Computed values

MgAl2O4 spinel, Re replacing Al by r2SCAN (remark: the spin is unsure) -> number of unpaired electrons in the -2 charge state 0.0, m_loc(Re), q = +3, PAW-sphere projection 0.82 μ_B, m_loc(Re), q = +2, PAW-sphere projection 1.68 μ_B, m_loc(Re), q = +1, PAW-sphere projection 2.53 μ_B, m_loc(Re), q = 0, PAW-sphere projection 1.74 μ_B, m_loc(Re), q = -1, PAW-sphere projection 0.88 μ_B
ferroelectric orthorhombic HfO2, Si–Ti defect pair (Si(Hf)–Ti(Hf)), charge -3, spin 3/2, about C1 symmetry, nucleus: O with 1 Si at 1.70 Å and 2 Hf at 2.09 to 2.23 Å, 3.18 Å from the atom with the most spin by PBEsol on HSE06 geometries (remark: a state with opposed spins is lower; the ground state is unsure; the electron may be partly the host's own) -> ¹⁷O isotropic hyperfine coupling constant -15.0 MHz, anisotropic ¹⁷O hyperfine coupling constant b (A∥ = a + 2b) -2.00 MHz, Voronoi atomic spin population ρ 0.046 electrons
non-crystalline Ga2O3, Ga atom (bonded to 5 O at 1.88 to 2.02 Å), defect-free, quenched sample 6 by r2SCAN with semicore states (remark: such values missed their lab check; a learned potential made the glass; the sign means little, as η is near 1) -> ⁷¹Ga quadrupolar coupling constant C_Q -13.6 MHz
monoclinic ZrO2 (P21/c), Ta replacing Zr, charge 0, spin 1/2, about C1 symmetry, nucleus: Zr with 7 O at 2.06 to 2.27 Å, 3.47 Å from the atom with the most spin by DD-PBE0 on HSE06 geometries -> Voronoi atomic spin population ρ 0.013 electrons
Si(111), with one H on each top Si atom, etch step Br2(g) → Br (on a further Si) + Br (on a further Si), with the surface's Si-Si parted, and Si-H formed (the first reaction of Br2 near the Ge-Si back bond of (*Si)GeBr3), 1.15 nm² cell by transition-state theory on RPBE//r2SCAN+rVV10 (remark: r2SCAN+rVV10 missed its lab check on barriers; another bond may react more easily) -> decadic logarithm of the barrier-crossing frequency per vacant site in s⁻¹ from the gas at 1 Torr and 25 °C -18.4, decadic logarithm of the barrier-crossing frequency per vacant site in s⁻¹ from the gas at 1 Torr and 250 °C -9.7, decadic logarithm of the barrier-crossing frequency per vacant site in s⁻¹ from the gas at 1 Torr and 600 °C -5.0
clean AlAs (110), reaction N (adatom) + As (top layer) → N (top layer) + As (adatom) (incorporation of an adatom), 1.36 nm² cell by r2SCAN+rVV10 -> mean N–host bond length (N as an adatom) 1.87 angstrom
bare MgO(100) surface, ordered monolayer of the phosphonic acid C12H27O3P (R-PO(OH)2 → RPO3H* + H*, R = dodecyl, H* on a surface anion) by rev-vdW-DF2 (remark: not checked against measurements; a small difference, which magnifies errors) -> incremental reaction energy per added molecule (3.25 → 3.79 nm⁻², negative if exothermic) -3.4 eV
perovskite SrHfO3 with 1 Ge for Hf in 8 formula units, stress-free, space group R-3 by r2SCAN+rVV10 (remark: not checked against measurements; functionals give different space groups) -> O contribution to the valence band maximum 0.97, Hf-projected weight of the conduction band edge 0.57, O-projected weight of the conduction band edge 0.18, Ge-projected weight of the conduction band edge 0.16, Sr-projected weight of the conduction band edge 0.09
gaseous Ni(CO)3(N2), name: tricarbonyl(dinitrogen)nickel by binary-encounter-Bethe (BEB) theory on G0W0 levels//ωB97X-D3(BJ) (remark: not checked against measurements) -> σ_ion (total, electron impact, 10 eV) 0.379 Å², σ_ion (total, electron impact, 12 eV) 0.883 Å², σ_ion (total, electron impact, 15 eV) 1.56 Å², σ_ion (total, electron impact, 20 eV) 3.90 Å², σ_ion (total, electron impact, 30 eV) 8.62 Å², σ_ion (total, electron impact, 50 eV) 13.4 Å²
polar orthorhombic (Pca21) Hf0.25Zr0.75O2 with Sc on 12.5% of the cation sites and compensating vacancies on 3.12% of the O sites, stress-free, one quasi-random Zr21Hf7Sc4O62 cell, lowest unconstrained path found for polarization reversal in 32 formula units by HSE06 on r2SCAN+rVV10 geometries (remark: not checked against measurements; its saddle is one of uniform reversal) -> ferroelectric switching barrier 13.3 meV per formula unit
cubic BN, Er replacing B by r2SCAN -> N_unpaired (excluding 4f, q = +1) 1, N_unpaired (excluding 4f, q = 0) 0.0
NiSi (Pnma), free-standing 1.28 nm thick (100) film, 20 atomic layers, both faces Si-terminated and cut 0.87 Å above the next Ni layer, with 5.4 H atoms/nm² adsorbed in an ordered layer on the top face, 300 K, current along [010] by r2SCAN (remark: not checked against measurements) -> conductance per unit width in the ballistic limit 6.87 G₀/nm, area-specific ballistic conductance G_bal/A 0.416 ×10¹⁵ S/m², ballistic conductance per area normalized to the bulk value 0.734, conductivity normalised by its bulk value at the same constant τ 0.500, ballistic conductance relative to the clean film along the same crystal direction 0.806
isolated TiO2(101) slab of 6 cation layers cleaved from bulk anatase (I41/amd), 2×1 cell, bare, doped with 1 Be for Ti and 1 O vacancy per 39 Å² cell, dopants in the outermost cation layer by r2SCAN on r2SCAN+rVV10 geometries (remark: the same calculation in r2SCAN+rVV10 missed its lab check) -> Be segregation energy from the middle of the slab, negative values favourable -0.959 eV per Be
H substituting for O in a stack of a-HfO2 and a-SiO2 between TiN(001) electrodes, with 1.7 extra O per nm², 2.1 Å from the electrode's outer plane at interface 2 (with the amorphous SiO2), at a site bonded to 1 Si + 1 Ti, 8.6×10¹³ per cm² by LAK (remark: one site in one model; only its sign was checked against measurements) -> electron injection barrier shift (positive = EWF increase) -0.16 eV
first transition state in the aqueous cleavage of the Si-N bond of Si(OH)3-NHSi(OH)3 (a cluster model of silicon nitride) by HO2⁻ (keeping its O-O bond), 3 further explicit waters, etchant at 1 mol/L, associative path; at this point: Si-O forms by B3LYP-D4/C-PCM -> Si–N(leaving group) distance 1.715 angstrom, imag. freq. (abs. value) 55 cm-1, d(Si–O) of the forming bond 2.544 angstrom, ∠(forming bond, bond to LG) 82 °
diffusion of Co along the coincidence interface between Ir(111) and Ti-terminated TiN(111), matched at 16:13 surface cells, rotated by 13.9°, TiN strained by 0.8% and 0.8% by PBEsol (remark: the same calculation in r2SCAN missed its lab check; an idealized interface) -> sum of migration energy along [-101] and any defect formation energy 4.25 eV, sum of migration energy along [1-21] and any defect formation energy 4.25 eV, activation energy in the easiest direction minus the bulk value -0.11 eV, Qgb,min − Q_bulk + E_seg -0.26 eV
amorphous In-Ga-Zn oxide (In:Ga:Zn = 5:1:3), O atom (bonded to 3 In and 1 Zn; 2.93 Å from the defect) at interstitial H (charge -1; as H on metal; nearest metals Zn at 1.7 Å, In at 1.9 Å, In at 2.7 Å, In at 3.3 Å and Ga at 3.3 Å) by LAK on r2SCAN geometries (remark: such values missed their lab check; a learned potential made the glass; usually not the lowest form at this charge) -> C_Q(¹⁷O) 1.98 MHz
amorphous In-Ga-Zn-O (In:Ga:Zn = 2:1:3), In atom (neighbours O at 2.01, 2.09, 2.09 and 2.11 Å; nearest metal In at 3.11 Å; 2.25 Å from the defect) at an O vacancy (charge +2; the missing O was bonded to 2 In and 2 Zn; nearest metals Zn at 2.1 Å, In at 2.3 Å, In at 2.3 Å, Zn at 2.4 Å and Zn at 3.5 Å) by r2SCAN (remark: not checked against measurements; a learned potential made the glass; without the cell's charged background, about 0.2 eV higher per unit of positive charge; with the core hole its sign may differ) -> initial-state contribution to the In 1s binding energy shift from the average over In atoms in the defect-free film 0.60 eV, In 1s binding energy shift in the initial-state approximation, relative to the same atom without the defect 0.69 eV
Ru (P63/mmc), Si-C pair (Si on Ru's site and interstitial C), 96-site supercell, 3.37 Å apart, sharing 3 host neighbours, C beside 6 Ru by r2SCAN (remark: not checked against measurements; the interaction reaches far, so further shells and periodic images may matter) -> Eb (positive if bound) 0.115 eV
4H-SiC (P63mc), Be–Sc defect pair (Be(Si)–Sc(Si)), 4H polytype, charge -2, spin 1/2, on the hexagonal site of Si and the quasi-cubic site of Si, about Cs symmetry, nucleus: Si with 4 C at 1.86 to 1.89 Å, 4.5 Å from the atom with the most spin, mean of 2 alike by DD-PBE0 on HSE06 geometries (remark: the isotropic part lacks core polarization) -> ²⁹Si isotropic hyperfine coupling constant -8.11 MHz, ²⁹Si anisotropic hyperfine parameter b (with A∥ = a + 2b) -1.75 MHz
the gas-phase reaction MoOCl4 + SiH3OSiOSiH3 → MoO(SiCl(OSiH3)2)Cl3, second reactant: a molecular model of a twofold Si, which is a silylene; surface modeled: silica by PW6B95-D3(BJ)//ωB97X-D3(BJ) (remark: not checked against measurements) -> enthalpy of the singlet transition state relative to the separated reactants at 298 K -59.0 kJ mol⁻¹
gaseous V(OMe), name: methoxovanadium by G0W0@ωB97X-D3(BJ)//ωB97X-D3(BJ) (remark: not checked against measurements) -> ionisation energy of occupied level 1, counted from the highest, degenerate levels grouped 6.8 eV, ionisation energy of occupied level 2, counted from the highest, degenerate levels grouped 7.8 eV, ionisation energy of occupied level 3, counted from the highest, degenerate levels grouped 8.0 eV, ionisation energy of occupied level 4, counted from the highest, degenerate levels grouped 10.2 eV, ionisation energy of occupied level 5, counted from the highest, degenerate levels grouped 10.6 eV, ionisation energy of occupied level 6, counted from the highest, degenerate levels grouped 14.5 eV
C1 N1 Ti2 (I41/amd), O at a vacancy trap on the C sublattice by r2SCAN (remark: not checked against measurements; the lowest interstitial has a host atom off its site, which may take a high barrier to reach; in the undisturbed crystal it would dissolve less, bind to vacancies much more strongly and perhaps move faster; the lone vacancy reconstructs, with one N atom moved from its own site to a site of C) -> log₁₀ cv for 50% O trapping at 100 °C (cv in vacancies per host atom) -76.1, log₁₀ cv for 50% O trapping at 400 °C (cv in vacancies per host atom) -42.1, log₁₀ cv for 50% O trapping at 800 °C (cv in vacancies per host atom) -26.3
reconstructed clean C54-TiSi2(001) after adsorption of 15.3 N per nm², reaction 1/2 N2(g) → N(surface), 1.57 nm² cell by r2SCAN+rVV10 (remark: not checked against measurements; a rebuilt layer, which a real surface needn't reach) -> mean reaction energy between zero coverage and this coverage -1.72 eV, mean reaction energy between 11.5 nm⁻² and this coverage -1.77 eV
Ta_Co at the Si-terminated CoSi2(111)/β-Si3N4(0001) coincidence interface, one solute atom per 0.49 nm², matched at 4:1 surface cells, rotated by 0°, Si3N4 strained by -1.2% and -1.2% by RPBE (remark: not checked against measurements; an idealized interface, with no sites tried inside the Si3N4; depends on the coverage, as the cell is narrow) -> segregation energy from its most stable form, off the lattice sites beside an empty Co site, in bulk CoSi2 (negative if bound) (most stable site) -0.96 eV
W (Im-3m), random substitution of tungsten by germanium, 12.0 per 100 lattice sites by r2SCAN on PBEsol geometries -> DOS at EF 0.42 states/(eV atom)
amorphous In-Ga-Zn oxide (In:Ga:Zn = 4:2:3), O atom (bonded to 1 In, 1 Ga and 2 Zn; 3.04 Å from the defect) at an O vacancy with one H 2.8 Å away (charge -1; as H on metal; the missing O was bonded to 3 In; the metals nearest to the vacant site are In at 1.9 Å, In at 2.0 Å, In at 2.5 Å, In at 3.1 Å and In at 3.2 Å) by LAK on r2SCAN geometries (remark: such values missed their lab check; a learned potential made the glass; metals trap two of the electrons, and in HSE06 such forms are almost never as stable as charge +1) -> C_Q(¹⁷O) -2.61 MHz
wurtzite AlN co-doped with Sr (25% of cation sites) and Sn (25% of cation sites), stress-free, one quasi-random Al24Sr12Sn12N48 cell, lowest unconstrained path found for polarization reversal in 48 formula units by r2SCAN+rVV10 (remark: not checked against measurements) -> ferroelectric switching barrier 40.7 meV per formula unit
clean Rh(111), C atom (in CH3N; bonded to 3 H and N) of the adsorbed product of the step NMe2* → NMe* + CH3* (earlier: NMe2 is adsorbed alone), coverage 1.01 per nm² by RPBE ΔSCF on r2SCAN+rVV10 geometries (remark: its lab check passed, but had no case like this; the product may have lower forms) -> C 1s binding energy (referenced to the Fermi level, calibrated to one measured line) 285.24 eV
amorphous ternary oxide containing indium and zinc in a mole ratio of 1 to 2, Zn atom (bonded to 4 O; 3.03 Å from the defect) at an O vacancy holding two H (charge 0; as two H on metals; the missing O was bonded to 2 In and 2 Zn; nearest metals In at 2.1 Å, Zn at 2.2 Å, Zn at 2.4 Å, In at 2.8 Å and Zn at 3.0 Å) by HSE06 on r2SCAN geometries (remark: such values missed their lab check; a learned potential made the glass; includes a lasting rearrangement of the glass) -> zinc-67 quadrupolar coupling C_Q 32.3 MHz
Si3 Ti5 (P63/mcm), B interstitial, most stable site, B next to 6 Ti, B taken from α-rhombohedral B by r2SCAN+rVV10 on rescaled r2SCAN geometries (remark: not checked against measurements) -> dissolution energy neglecting zero-point vibrations -1.11 eV
substitutional S at the N dangling-bond site (two Si back-bonds) close to the interface of Si2N2O and Si(001), 3.2 Å into the amorphous Si2N2O from interface 2 by HISS (remark: one site in one model; not checked against measurements) -> passivation reaction energy (negative if exothermic) exchanging atoms with orthorhombic S8 and N2 molecules (Fermi level at mid-gap of Si) -1.14 eV